Computed values

r2SCAN predicts that tetragonal Ti<sub>5</sub>NbIr<sub>2</sub> [P-4m2, No. 115] has a plasma frequency of 2.85 eV, a v<sub>F</sub>,rms of 2.34 ×10⁵ m/s, a ρ<sub>0</sub> × λ of 15.7 ×10⁻¹⁶ Ω m², a smallest principal plasma frequency of 2.48 eV, a Drude plasma energy (maximum over directions) of 3.02 eV and a best-axis ρλ of 14.4 ×10⁻¹⁶ Ω m².